First-principles data

At the PW91 level, a (11-20)-oriented surface of InAl2Sb3 (space group P3m1) (8.8 Å thin film) shows an E_vac − E_VBM of 4.7 eV.